{"formula": "C₁₈H₁₀O₃S₃", "sg": "P1̄", "xc": "r2SCAN+rVV10", "electron mass (at 11° from the normal to the bc plane) [m_e]": 2.6, "electron mass (at 5° from b) [m_e]": 5.2, "electron mass (at 4° from the normal to the ab plane) [m_e]": 38}
{"formula": "K₂Sc₂P₂O", "sg": "I4/mmm", "xc": "r2SCAN", "electron mass (in the ab plane) [m_e]": 0.24}
{"formula": "Fr₂InBr₅", "sg": "I4mm", "xc": "r2SCAN+rVV10", "electron mass (in the ab plane) [m_e]": 0.45, "electron mass (along c) [m_e]": 0.65}
{"formula": "Na₃Sr₂RuO₆", "sg": "C2/m", "xc": "r2SCAN", "electron mass (along a) [m_e]": 5.3, "electron mass (along b) [m_e]": 20, "electron mass (normal to the ab plane) [m_e]": 35}
{"formula": "zinc selenite", "sg": "C2/m", "xc": "r2SCAN+rVV10", "electron mass (along [10−1]) [m_e]": 0.34, "electron mass (along b) [m_e]": 1.4, "electron mass (at 19° from [101]) [m_e]": 1.9}
{"formula": "K₅TlF₈", "sg": "I4̄", "xc": "r2SCAN", "electron mass (in the ab plane) [m_e]": 1.1, "electron mass (along c) [m_e]": 1.2}
{"formula": "NH₄CdBr₃", "sg": "Pnma", "xc": "r2SCAN+rVV10", "electron mass (along b) [m_e]": 0.29, "electron mass (along a) [m_e]": 0.36, "electron mass (along c) [m_e]": 0.38}
{"formula": "Tl₂CuCl₃F", "sg": "Cmmm", "xc": "r2SCAN", "electron mass (along c) [m_e]": 3.4, "electron mass (along b) [m_e]": 17}
{"formula": "C₂₁H₃₀AgF₆Sb", "sg": "R3", "xc": "r2SCAN+rVV10", "electron mass (in the ab plane) [m_e]": 3.4, "electron mass (along c) [m_e]": 3.8}
{"formula": "Sr₃Ti₅O₁₂", "sg": "C2/c", "xc": "r2SCAN+U", "electron mass (along a) [m_e]": 2.1, "electron mass (normal to the ab plane) [m_e]": 9.2, "electron mass (along b) [m_e]": 21}
{"formula": "Li2TaSbO6", "sg": "R3", "xc": "r2SCAN", "electron mass (in the ab plane) [m_e]": 0.77, "electron mass (along c) [m_e]": 0.69}
{"formula": "Li₄Fe₂O₅", "sg": "Cmmm", "xc": "r2SCAN+U", "electron mass (along b) [m_e]": 5.2, "electron mass (along a) [m_e]": 6.2}
{"formula": "C₁₈H₁₆MnN₅O₄", "sg": "P1̄", "xc": "r2SCAN+rVV10", "electron mass (at 3° from b) [m_e]": 10}
{"formula": "LiAgCl₂", "sg": "P4̄m2", "xc": "r2SCAN", "electron mass (in the ab plane) [m_e]": 0.45, "electron mass (along c) [m_e]": 0.44}
{"formula": "CaIn2ZrO6", "sg": "R3", "xc": "r2SCAN", "electron mass (in the ab plane) [m_e]": 0.43, "electron mass (along c) [m_e]": 0.39}
{"formula": "Bi₂Mg₄O₉", "sg": "P3̄c1", "xc": "r2SCAN", "electron mass (in the ab plane) [m_e]": 0.35, "electron mass (along c) [m_e]": 0.35}
{"formula": "Sr₅GeBi₂", "sg": "Pnma", "xc": "r2SCAN+rVV10", "electron mass (along b) [m_e]": 0.12, "electron mass (along a) [m_e]": 0.20, "electron mass (along c) [m_e]": 0.29}
{"formula": "C₁₉H₁₃Cl₂NO₂S", "sg": "P1̄", "xc": "r2SCAN+rVV10", "electron mass (at 11° from a) [m_e]": 4.6, "electron mass (at 16° from b) [m_e]": 7.0}
{"formula": "C₁₄H₂₂O₂", "sg": "P2₁", "xc": "r2SCAN+rVV10", "electron mass (along b) [m_e]": 4.0}
{"formula": "C₄H₁₂FeN₁₀S₄", "sg": "P1̄", "xc": "r2SCAN+rVV10", "electron mass (along [10−1]) [m_e]": 0.70, "electron mass (at 7° from [110]) [m_e]": 7.3}
{"formula": "Gd₄CoCl₅", "sg": "C2/m", "xc": "r2SCAN+rVV10", "electron mass (along b) [m_e]": 0.99, "electron mass (at 21° from [101]) [m_e]": 7.4, "electron mass (at 20° from [10−1]) [m_e]": 14}
{"formula": "RbZnNpS₃", "sg": "Cmcm", "xc": "r2SCAN+rVV10", "electron mass (along a) [m_e]": 0.44, "electron mass (along c) [m_e]": 1.4, "electron mass (along b) [m_e]": 2.4}
{"formula": "BaSr(CN₂)I₂", "sg": "Cm", "xc": "r2SCAN+rVV10", "electron mass (along b) [m_e]": 0.54, "electron mass (along c) [m_e]": 0.79, "electron mass (normal to the bc plane) [m_e]": 2.3}
{"formula": "C₁₅H₁₅N₃O₃S", "sg": "P1̄", "xc": "r2SCAN+rVV10", "electron mass (at 2° from b) [m_e]": 1.2}